Calculated properties

| Compound | System | Method | Remark | Log10 of the uptake rate on O-covered Mo over that on HfO2 (150 °C) | Log10 of the uptake rate on O-covered Mo over that on HfO2 (250 °C) | Log10 of the uptake rate on O-covered Mo over that on HfO2 (350 °C) |
|---|---|---|---|---|---|---|
| Mo(110), with half a layer of O in threefold hollows (2×1) versus amorphous HfO2 with 6.7 OH per nm² | initial uptake of tetrakis(dimethylamido)hafnium with no inhibitor, precursor at 10 Pa | transition-state theory on r2SCAN+rVV10 (no better than guessing on published processes) | this method missed its lab check on sticking probabilities; first steps on ideal surfaces, not a film's selectivity; one patch of a glass that a learned potential made; this approach missed its lab check on selectivity; uptake on O-covered Mo may be too high | 0.0 | 0.0 | 0.0 |